Computed values

1. reaction Ti(N(CH3)2)* + H* → Ti* + HN(CH3)2* on Al-terminated Al3Ti(110): optB88-vdW//rev-vdW-DF2 (remark: the same calculation in rev-vdW-DF2 missed its lab check; the program warned about an electronic state; a lower minimum lies just before the saddle) activation barrier from the separately adsorbed reactants 1.49 eV
2. α-cristobalite SiO₂(101) slab with single (Q3) silanols at a coverage of 4.9 nm⁻², surface O atom (bonded to Si, and to Zn of the adsorbate; 0.3 Å below the adsorbate-free surface's top heavy atom) beside the adsorbed product of the step Zn-O-H* + HfCl4 → Zn-O-HfCl3* + HCl (earlier: ZnMe2 binds at O-H and loses Me as CH4, then H2O replaces the grafted group's Me with OH, releasing CH4), coverage 0.61 per nm²: r²SCAN on r²SCAN+rVV10 geometries (remark: the product may have lower forms) Bader charge of O (ground state) -1.46 e, Bader charge of O (with the core hole, counting its charge) -0.82 e
3. adsorbate-free Cu (111) facet, Br atom (in Br2Sn; bonded to Sn, and to 3 Cu of the surface; one of 2 alike) of reacted SnBr4 (split into Br2Sn (on Cu) and 2 × Br (on Cu)), coverage 1.14 per nm²: PBEsol ΔSCF on r²SCAN+rVV10 geometries (remark: its lab check passed, but had no case like this; other products may be lower) core-level Br 3d5/2 binding energy (from the Fermi level, calibrated to one measured line) 68.98 eV
4. ZrO₂ with the monoclinic P21/c structure and 6.25% cationic substitution by Si, stress-free, one quasi-random Zr30Si2O64 cell: r²SCAN (remark: not checked against measurements) shortest edge of the pseudocubic cell 5.151 Å, middle edge of the pseudocubic cell 5.188 Å, longest edge of the pseudocubic cell 5.379 Å
5. Si2N2O (Cmc21), N on O's site next to a vacancy of O, charge +2, spin 1/2, about Cs symmetry, nucleus: Si with 4 N at 1.68 to 1.75 Å, 1.68 Å from the atom with the most spin, mean of 2 alike: DD-PBE0 on HSE06 geometries (remark: the isotropic part lacks core polarization) isotropic ²⁹Si hyperfine coupling a 35.7 MHz, axial ²⁹Si hyperfine coupling b (A∥ = a + 2b) -1.04 MHz
6. N dangling bond bonded to two Si, close to the interface of Si₃N₄ on polar Al₀.₂₅Ga₀.₇₅N faces, 1.8 Å into the amorphous Si3N4 from interface 2, the N face, (000-1), of Al0.25Ga0.75N against Si3N4, total charge 0, reaction: among the atoms of N• + H2, a step that breaks N-H and N-H and forms N-Si, N-H and Si-H: RPBE (remark: one path at one site in one model; the products have a lower arrangement; not checked against measurements) reaction energy (final less initial state) 1.63 eV
7. the gas-phase dissociation BF(NH2) → BF + NH2: CCSD(T)//ωB97X-D3(BJ) (remark: not checked against measurements) bond dissociation energy at 0 K 3.21 eV
8. high-temperature V₃O₅: r²SCAN+rVV10//rev-vdW-DF2 (remark: not checked against measurements; open d shells are described poorly without a U) energy of formation -2.73 eV/atom; vs measured: V3O5 (P2/c): formation enthalpy = -462 kcal/mol (298 K)
9. interstitial H in amorphous InGaZnO4 (cooled at 3 K/ps), Fermi level at the conduction band minimum, against ½H2: HISS (remark: a learned potential made the glass; not checked against measurements) standard deviation over sites of the formation energy (charge +1) 0.22 eV, standard deviation over sites of the formation energy (charge -1, counting only the hydride at -1) 0.31 eV
10. elementary step CH₂C(N)N* → CH₂CN* + N* at the Ni/Si-terminated (111) surface of NiSi: harmonic transition-state theory on rev-vdW-DF2 (remark: this method missed its lab check on barriers) log10 of the forward rate constant in s⁻¹ (200 °C) -0.5, log10 of the forward rate constant in s⁻¹ (300 °C) 2.1, log10 of the forward rate constant in s⁻¹ (400 °C) 3.9, log10 of the backward rate constant in s⁻¹ (300 °C, per site at unit coverages) 1.6
11. Si monolayer on Ge(001)-(2×1), bare except at the reaction site, reaction H* + H* → H2(g) (recombinative desorption) at neighbouring atoms of two dimers in one row (Si-H and Si-H), 2.56 nm² cell: transition-state theory on rev-vdW-DF2//r²SCAN+rVV10 (remark: r2SCAN+rVV10 missed its lab check on barriers; a bare dimer is flat rather than buckled in some state; a state with two lone dangling bonds may have a lower, spin-polarized form) log10 of the rate constant of crossing the barrier in s⁻¹ (300 °C) -3.2, log10 of the rate constant of crossing the barrier in s⁻¹ (400 °C) -0.6, log10 of the rate constant of crossing the barrier in s⁻¹ (500 °C) 1.3
12. cyclo[CH(SiH₂)CHCHCHCH]* → cyclo[CH(SiH)CHCHCHCH]* + H* on δ-Ni₂Si(100) with Ni termination, lattice axes ordered b < a < c: r²SCAN+rVV10//rev-vdW-DF2 (remark: not checked against measurements) reaction energy (each species adsorbed separately) 0.07 eV
13. second transition state in the aqueous cleavage of the Si-C bond of Si(OSiH3)3-CH3 (a cluster model of a low-k organosilicate) by F⁻, 3 further explicit waters, etchant at 1 mol/L, associative path; at this point: Si-O forms, Si-C breaks and H transfer: ωB97M-V/SMD//B3LYP-D4 Si-C Wiberg bond order (bond to the leaving group) 0.35, intrinsic atomic orbital charge on the central Si 1.82 e, intrinsic atomic orbital charge on the leaving C -0.91 e, Si-O Wiberg bond order (forming bond) 0.40
14. Pt (Fm3̄m, #225), free-standing wire, 1.26 nm across and running along [110],, 23 atoms per repeat, 300 K, current along the wire: RPBE on rescaled PBEsol geometries (remark: not checked against measurements) ballistic conductance (Fermi level shifted by -0.2 eV) 19.7 G₀, ballistic conductance (Fermi level shifted by -0.1 eV) 23.0 G₀, ballistic conductance (Fermi level shifted by +0.1 eV) 20.9 G₀, ballistic conductance (Fermi level shifted by +0.2 eV) 20.5 G₀
15. wurtzite-structure GaN containing 8.33 at.% magnesium and 8.33 at.% titanium relative to total cations, (0001) film at 0% biaxial strain, one quasi-random Ga40Mg4Ti4N48 cell: LDA (remark: not checked against measurements) static permittivity perpendicular to c (at fixed strain) 10.49, static permittivity along c (at fixed strain) 12.24
16. hydroxylated m-HfO₂(1̄11) with 2.3 terminal and 2.3 bridging OH groups per nm², band of the antisymmetric C-F stretch of CF bonded to C and two F (mixed with the skeletal bend at C bonded to C and three F; the higher in wavenumber of 2 such; one mode per cell) at the reacting site after the step OH* + CF3COOH → O2CCF3* + H2O, 1.3 nm² cell: r²SCAN+rVV10 (remark: not checked against measurements; the product may have lower forms) infrared intensity (per cell, field normal to the surface) 130 km/mol
17. gas-phase reaction Zr(NMe2)3(acac) → Zr(NMe2)3 + acac, acac: acetylacetonato: CCSD(T)//PBE0-D3(BJ) (remark: not checked against measurements) bond dissociation enthalpy at 298 K 508.2 kJ/mol
18. amorphous ZrO₂ network, one He atom, at one cell's lowest site, centred 2.2 Å from the nearest atom of the undisturbed glass, closest contact He to O 2.33 Å: r²SCAN on r²SCAN+rVV10 geometries (remark: not checked against measurements; a learned potential made the glass) solution energy (from the free gas, negative if bound) 0.40 eV
19. one adsorbed Mo atom on an Co(101̄0) substrate: RPBE (remark: functionals disagree on its spin) distance to the nearest Co atom (at its lowest site) 2.31 Å, height above the clean surface's outermost atom (at its lowest site) 1.25 Å, Bader charge (at its lowest site) 0.34 e, magnitude of its Hirshfeld spin moment (at its lowest site) 1.04 μB
20. parallel-plate capacitor of wurtzite-type Al₀.₆₇Sc₀.₃₃N(0001) with both Rh(111) plates grounded, 8 cation planes thick, ordered alloy with zigzag chains of the rarer cation, fcc Rh strained to fit the film, abrupt single-domain model: LDA on r²SCAN+rVV10 geometries (remark: the same calculation in r2SCAN+rVV10 missed its lab check; includes any change in the interface's bonding) change in the electron barrier on polarization switching (pointing away from the electrode minus toward it) -0.07 eV
21. initially bare amorphous Al2O3, after replacing 7.2 O per nm² by 2 F each, 1.11 nm² cell: r²SCAN+rVV10 (remark: a rebuilt layer, which a real surface needn't reach; one patch of a glass that a learned potential made; the slab may be too thin) number of broken back bonds in the cell 5
22. aqueous Si(OSiH₃)₃-OH + HF₂⁻ reaction (Si–O cleavage, SiO₂ cluster model), 3 further explicit waters, etchant at 1 mol/L, associative path: ωB97M-V/SMD//B3LYP-D4 (remark: this method missed its lab check) Gibbs energy of the reactant complex relative to the separated reactants (25 °C) 22.9 kJ/mol, Gibbs energy of the first transition state relative to the separated reactants (Si-F forms and 2 H transfers, 25 °C) 46.6 kJ/mol, Gibbs energy of the first intermediate relative to the separated reactants (adduct, 25 °C) 30.3 kJ/mol, Gibbs energy of the second transition state relative to the separated reactants (2 H transfers, 25 °C) 46.0 kJ/mol, Gibbs energy of the second intermediate relative to the separated reactants (adduct, 25 °C) 33.4 kJ/mol, Gibbs energy of the third transition state relative to the separated reactants (Si-O breaks, 25 °C) 45.3 kJ/mol
23. removal of one neutral oxygen atom from RuO₃⁺ in vacuum to leave RuO₂⁺: ωB97M-V//ωB97X-D3(BJ) (remark: not checked against measurements; unsure, as CCSD(T) disagrees; the double hybrid and the other functionals disagree) dissociation energy at 0 K 2.83 eV
24. TiSi₂ (Fddd, #70), Li_Ti, rich limits set by the pure elements or spontaneous vacancies, ignoring other compounds: PBEsol on r²SCAN geometries (remark: not checked against measurements) solution energy (Ti-rich, Li from bulk Li) 2.77 eV, solution energy (Si-rich, Li from bulk Li) 0.76 eV
25. the gas-phase dissociative ionization e⁻ + GaCl(OMe) → Ga(OMe)⁺ + Cl + 2 e⁻: r²SCAN-D4//ωB97X-D3(BJ) (remark: not checked against measurements) thermochemical threshold energy at 0 K 11.31 eV
26. reaction IrH(PF3)4(g) + 9/2 H2O2(g) → Ir(s) + 4 POF3(g) + 5 H2O(g): rev-vdW-DF2 (remark: this method missed its lab check, putting depositions too far uphill) electronic reaction energy -14.86 eV, reaction free energy with each gas at 1 bar (200 °C) -17.10 eV, reaction free energy with each gas at 1 bar (300 °C) -17.54 eV, reaction free energy with each gas at 1 bar (400 °C) -17.97 eV
27. the gas-phase dissociative ionization e⁻ + ZnMe(NSi2H6) → ZnMe + NSi2H6⁺ (rearranged) + 2 e⁻: PBE0-D3(BJ)//ωB97X-D3(BJ) (remark: not checked against measurements) thermochemical threshold energy at 0 K 9.79 eV
28. decomposition of surface-bound CH₃NHCH to surface-bound CH₃NHC and hydrogen adatom on Ru(101̄1): optB88-vdW//rev-vdW-DF2 (remark: not checked against measurements) reaction energy (each species adsorbed separately) -0.52 eV
29. polar orthorhombic ZrO₂ (space group 29) with cation-site Ca at 3.12% and compensating O vacancies on 1.56% of the O sublattice, (111) film at +3% biaxial strain, one quasi-random Zr31CaO63 cell, uniform polarization reversal through the tetragonal structure: r²SCAN+rVV10 (remark: not checked against measurements; the tetragonal structure is distorted; the reversed state isn't stable) barrier to reach the tetragonal phase 10.9 meV per formula unit
30. reaction Al(N(CH3)2)(Cp)* → Al(N(CH3)2)* + (Cp)* on Al-terminated Al3Ta(110): harmonic transition-state theory on optB88-vdW//rev-vdW-DF2 (remark: the same calculation in rev-vdW-DF2 missed its lab check on barriers) log10 of the forward rate constant in s⁻¹ (200 °C) -0.5, log10 of the forward rate constant in s⁻¹ (300 °C) 1.8, log10 of the forward rate constant in s⁻¹ (400 °C) 3.4, log10 of the backward rate constant in s⁻¹ (300 °C, per site at unit coverages) 7.0
31. O adatom on Rh(111), the most weakly bound atom of an adsorbed layer of 5.3 O atoms/nm² (3 per cell), with the others left on the surface, most stable site: rev-vdW-DF2 height of O above the clean surface's top atoms 1.32 Å, distance from O to the nearest Rh 2.00 Å, distance from O to the nearest other O of the layer 4.66 Å, Bader charge of O -0.70 e
32. gas-phase reaction GaMe2(NiPr2) → GaHMe2 + iPrN=CMe2: transition-state theory on ωB97M(2)//PBE0-D3(BJ) (remark: not checked against measurements) log10 of the high-pressure rate constant in s⁻¹ (200 °C) -2.7, log10 of the high-pressure rate constant in s⁻¹ (300 °C) 0.1, log10 of the high-pressure rate constant in s⁻¹ (400 °C) 2.1